{"formula": "bare W(110) versus amorphous Si3N4 with 4.3 NH2 and 4.3 NH per nm²", "case": "initial uptake of Mo(CO)6 after the inhibitor trichloro(propyl)silane (100 Pa; a layer with a one-molecule gap in each cell wherever it stays), precursor at 10 Pa", "xc": "transition-state theory on optB88-vdW//r²SCAN+rVV10 (no better than guessing on published processes)", "remark": "r2SCAN+rVV10 missed its lab check on sticking probabilities; first steps on ideal surfaces, not a film's selectivity; one patch of a glass that a learned potential made; the slab has a lower form; this approach missed its lab check on selectivity; uptake on Si3N4 may be too low; uptake on W(110) is rough", "log10 of the uptake rate ratio of W(110) to Si3N4 at 150 °C": 19.8, "log10 of the uptake rate ratio of W(110) to Si3N4 at 250 °C": 16.8}